Calculated properties

1. Gd2Ge2O7 (gadolinium pyrogermanate) (C2/m): DFT-PBEsol unit-cell parameter a 7.074 Å, unit-cell edge length b 9.222 Å, cell length c 4.971 Å
2. akimotoite (MgSiO3) (R-3), In substituting for Si, 1 in 8: DFT-r2SCAN unit-cell parameter a 4.817 Å, cell length c 13.63 Å, mean distance between the dopant and its 6 nearest neighbours 2.090 Å, change in cell volume per atom 4.201 %
3. Co3N (P6322), Si substituting for Co, 1 in 18: DFT-r2SCAN unit-cell parameter a 4.574 Å, cell length c 4.256 Å, mean distance between the dopant and its 2 nearest neighbours 1.784 Å, change in cell volume per atom 1.171 %
4. InSb (indium antimonide), substitutional Mo impurity at the In site, 1 out of 16: DFT-r2SCAN unit-cell parameter a 6.535 Å, mean distance between the dopant and its 4 nearest neighbours 2.657 Å, change in cell volume per atom -0.971 %
5. K2AuAsS4 (P21/m): DFT-r2SCAN unit-cell parameter a 6.607 Å, unit-cell edge length b 6.933 Å, cell length c 9.564 Å
6. Y4CoCu3 (Pmm2), substitutional Pd impurity at the Cu site (site 3 of 3), 1 out of 12: DFT-r2SCAN unit-cell parameter a 3.768 Å, unit-cell edge length b 4.377 Å, cell length c 10.21 Å, mean distance between the dopant and its 9 nearest neighbours 2.898 Å, change in cell volume per atom 0.348 %
7. rhombohedral lithium niobate (R3c), substitutional B impurity at the Li site, 1 out of 8: DFT-r2SCAN unit-cell parameter a 5.076 Å, cell length c 14.02 Å, mean distance between the dopant and its 6 nearest neighbours 2.158 Å, change in cell volume per atom -1.466 %
8. SrAl2Ge2O8 (P-3): DFT-r2SCAN unit-cell parameter a 5.320 Å, cell length c 7.770 Å, density ρ 3.617 g cm⁻³, nearest-neighbor distance averaged over all atoms 1.799 Å, mean Al–neighbor distance (4 nearest neighbors) 1.751 Å
9. FrK2Au3Bi2 (R-3m): DFT-HSE06 unit-cell parameter a 6.535 Å, cell length c 22.52 Å, density ρ 7.835 g cm⁻³, nearest-neighbor distance averaged over all atoms 3.123 Å, mean Au–neighbor distance (2 nearest neighbors) 2.754 Å
10. Li4IrO4 (I4/m): DFT-HSE06 (remark: not the ground state) unit-cell parameter a 7.296 Å, cell length c 3.547 Å, density ρ 4.996 g cm⁻³, nearest-neighbor distance averaged over all atoms 1.918 Å, closest atom–atom distance 1.900 Å
11. Pt6Pd2Cu (P-6m2), substitutional Ga impurity at the Pt site (next to 3 Cu and 9 Pt), 4.17% Ga-doped: DFT-r2SCAN unit-cell parameter a 2.723 Å, cell length c 21.00 Å, mean distance between the dopant and its 12 nearest neighbours 2.723 Å, change in cell volume per atom -0.281 %
12. D022 HfGa3 (I4/mmm): DFT-r2SCAN unit-cell parameter a 3.857 Å, cell length c 9.028 Å [expt.: a = 3.88 Å (TiAl3 type (DO22))]
13. MgHgSe2 (P1), substitutional Li impurity at the Hg site (site 1 of 2), 1 out of 8: DFT-r2SCAN unit-cell parameter a 3.989 Å, unit-cell edge length b 6.648 Å, cell length c 8.197 Å, mean distance between the dopant and its 3 nearest neighbours 2.557 Å, change in cell volume per atom -1.605 %
14. InGaSTe, substitutional Co impurity at the Ga site in a sheet, 1 out of 9: DFT-r2SCAN unit-cell parameter a 3.913 Å, thickness t measured between outermost atomic centres 5.177 Å, mean distance between the dopant and its 4 nearest neighbours 2.458 Å, relative change in area per atom -2.715 %
15. FePbO3 (R-3): r2SCAN+rVV10 unit-cell parameter a 5.088 Å, density ρ 7.084 g cm⁻³, nearest-neighbor distance averaged over all atoms 1.981 Å, mean Fe–neighbor distance (6 nearest neighbors) 1.919 Å
16. CdZn3S2Te2 (Cm), Ga substituting for Zn (site 6 of 6), 1 in 12: DFT-r2SCAN unit-cell parameter a 28.18 Å, unit-cell edge length b 4.160 Å, cell length c 7.264 Å, mean distance between the dopant and its 4 nearest neighbours 2.637 Å, change in cell volume per atom 1.195 %
17. ZrPt5Sb (P4/mmm), substitutional Sc impurity at the Zr site, 1 out of 4: DFT-r2SCAN unit-cell parameter a 4.022 Å, cell length c 7.623 Å, mean distance between the dopant and its 12 nearest neighbours 2.831 Å, change in cell volume per atom -0.559 %
18. Cu2HgSnTe4 (I-42m), Ni substituting for Hg, 1 in 4: DFT-r2SCAN unit-cell parameter a 6.185 Å, cell length c 12.31 Å, mean distance between the dopant and its 4 nearest neighbours 2.498 Å
19. CdZn2S3 (P31m): DFT-HSE06 unit-cell parameter a 6.826 Å, cell length c 6.457 Å, density ρ 4.325 g cm⁻³, nearest-neighbor distance averaged over all atoms 2.376 Å, closest atom–atom distance 2.323 Å
20. Ti5Ni3 (P4/mmm), substitutional Mn impurity at the Ti site (14-fold site), 1 out of 20: DFT-r2SCAN unit-cell parameter a 2.997 Å, cell length c 12.47 Å, mean distance between the dopant and its 14 nearest neighbours 2.746 Å, change in cell volume per atom -1.696 %
21. ScGeTe4 (Cmc21): r2SCAN+rVV10 unit-cell parameter a 3.951 Å, unit-cell edge length b 16.07 Å, cell length c 11.26 Å, density ρ 5.833 g cm⁻³, nearest-neighbor distance averaged over all atoms 2.738 Å, average interlayer spacing 8.037 Å
22. InGa4P5 (R3m): DFT-r2SCAN unit-cell parameter a 3.915 Å, cell length c 48.12 Å
23. VNbO4 (Pmma): DFT-r2SCAN unit-cell parameter a 6.201 Å, unit-cell edge length b 3.971 Å, cell length c 8.595 Å
24. PdAuAg4 (C2/m): DFT-r2SCAN unit-cell parameter a 9.062 Å, unit-cell edge length b 4.113 Å, cell length c 5.712 Å